one Cl atom on free-standing graphene with a six-atom hole (one ring), where it lands by r2SCAN+rVV10 → size of the largest atomic moment that opposes the main one (in its PAW sphere) 0.56 μB, size of the largest atomic moment (in its PAW sphere) 0.57 μB
one H₂S molecule on unsupported graphene containing a single-hexagon pore of six vacant sites, physisorbed by RPBE-D3(0) on r2SCAN+rVV10 geometries (remark: the molecule can also react with the sheet) → size of the largest atomic moment that opposes the main one (in its PAW sphere) 0.52 μB, size of the largest atomic moment (in its PAW sphere) 0.52 μB